{"compound": "Lu2Si2O7", "space_group": "C2/m", "method": "r²SCAN", "frequency of the most intense Raman mode above 50 cm⁻¹ [cm^-1]": 412, "differential Raman cross-section per unit volume of the most intense peak above 50 cm⁻¹ [10⁻⁹ per cm and steradian]": 15.4, "Raman efficiency summed over all non-longitudinal modes above 50 cm⁻¹ [10⁻⁹ per cm and steradian]": 90.3, "Raman peak area ratio A_strongest/A_total for non-LO modes above 50 cm⁻¹ [%]": 17, "frequency of the highest optical mode at q = 0 neglecting LO–TO splitting [cm^-1]": 1107}
{"compound": "trigonal TaNbS2Cl2", "space_group": "P3m1", "method": "vdW-DF-cx", "remark": "with a line 86% as strong at 319 cm⁻¹", "frequency of the most intense Raman mode above 50 cm⁻¹ [cm^-1]": 332}
{"compound": "orthorhombic tin dibromide", "space_group": "Pnma", "method": "rev-vdW-DF2", "frequency of the most intense Raman mode above 50 cm⁻¹ [cm^-1]": 133, "frequency of the highest optical mode at q = 0 neglecting LO–TO splitting [cm^-1]": 167}
{"compound": "tetragonal sodium azide", "space_group": "I4/mcm", "method": "r²SCAN", "frequency of the most intense Raman mode above 50 cm⁻¹ [cm^-1]": 150, "differential Raman cross-section per unit volume of the most intense peak above 50 cm⁻¹ [10⁻⁹ per cm and steradian]": 404.9, "Raman efficiency summed over all non-longitudinal modes above 50 cm⁻¹ [10⁻⁹ per cm and steradian]": 879.9, "Raman peak area ratio A_strongest/A_total for non-LO modes above 50 cm⁻¹ [%]": 46, "frequency of the highest optical mode at q = 0 neglecting LO–TO splitting [cm^-1]": 2127}
{"compound": "thortveitite-type indium pyrosilicate", "method": "r²SCAN", "frequency of the most intense Raman mode above 50 cm⁻¹ [cm^-1]": 177, "differential Raman cross-section per unit volume of the most intense peak above 50 cm⁻¹ [10⁻⁹ per cm and steradian]": 15.3, "Raman efficiency summed over all non-longitudinal modes above 50 cm⁻¹ [10⁻⁹ per cm and steradian]": 69.8, "Raman peak area ratio A_strongest/A_total for non-LO modes above 50 cm⁻¹ [%]": 22}
{"compound": "orthorhombic Ca2YOF5", "space_group": "Imm2", "method": "GGA-PBEsol", "frequency of the most intense Raman mode above 50 cm⁻¹ [cm^-1]": 418, "differential Raman cross-section per unit volume of the most intense peak above 50 cm⁻¹ [10⁻⁹ per cm and steradian]": 7.5, "Raman efficiency summed over all non-longitudinal modes above 50 cm⁻¹ [10⁻⁹ per cm and steradian]": 65.4, "Raman peak area ratio A_strongest/A_total for non-LO modes above 50 cm⁻¹ [%]": 11}
{"compound": "hexagonal trilithium antimonide", "method": "r²SCAN", "frequency of the most intense Raman mode above 50 cm⁻¹ [cm^-1]": 260, "differential Raman cross-section per unit volume of the most intense peak above 50 cm⁻¹ [10⁻⁹ per cm and steradian]": 468.5, "Raman efficiency summed over all non-longitudinal modes above 50 cm⁻¹ [10⁻⁹ per cm and steradian]": 894.3, "Raman peak area ratio A_strongest/A_total for non-LO modes above 50 cm⁻¹ [%]": 52, "frequency of the highest optical mode at q = 0 neglecting LO–TO splitting [cm^-1]": 426}
{"compound": "PtHfSe2S2", "space_group": "R-3m", "method": "r2SCAN+D4", "frequency of the most intense Raman mode above 50 cm⁻¹ [cm^-1]": 180, "differential Raman cross-section per unit volume of the most intense peak above 50 cm⁻¹ [10⁻⁹ per cm and steradian]": 8418.0, "Raman efficiency summed over all non-longitudinal modes above 50 cm⁻¹ [10⁻⁹ per cm and steradian]": 12849.6, "integrated intensity of the strongest Raman mode normalized to the total spectral area [%]": 66, "frequency of the highest optical mode at q = 0 neglecting LO–TO splitting [cm^-1]": 323}